N-terminated ε-TaN(10-11) with one Ta atom 3.3 Å below the surface replaced by Ti / rev-vdW-DF2 / height of Ti above the clean surface's top atoms: -3.31 Å / displacement of Ti from the lattice site: 0.01 Å / distance from Ti to the nearest N: 2.01 Å / distance from Ti to the nearest Ta: 2.84 Å / Bader charge of Ti: 1.42 e / largest displacement of a host atom: 0.04 Å